DFT results

An O atom (bonded to C; O-C 1.14 Å; one of 2 alike) of intact adsorbed Cr(CO)6 on hydroxylated (-111) surface of monoclinic HfO2 with 2.3 terminal and 2.3 bridging OH groups per nm² (surface concentration Γ = 0.76 nm⁻²) was studied in PBEsol ΔSCF on r2SCAN+rVV10 geometries (remark: its lab check passed, but had no case like this; a bond of the surface opens; less sure, as electrons probably drifted into a level that the hole pulls down), where its O 1s BE (vs. E_vac of the adsorbate-free surface, one-point calibration to experiment) equals 538.40 eV and its O 1s relative binding energy (substrate line set to zero) equals 3.06 eV. Within PBEsol ΔSCF on r2SCAN+rVV10 geometries, an O atom (bonded to H and P; donating an H bond to O) of intact adsorbed BuPO3H2 on a-Al2O3 with OH coverage of 7.2 nm⁻² (surface concentration Γ = 0.45 nm⁻²) (remark: its lab check passed, but had no case like this; one small patch, and a learned potential made the glass; the surface is metastable, as it has a lower form) is found to have an O 1s BE (vs. E_vac of the adsorbate-free surface, one-point calibration to experiment) of 537.95 eV and an O 1s relative binding energy (substrate line set to zero) of 1.91 eV.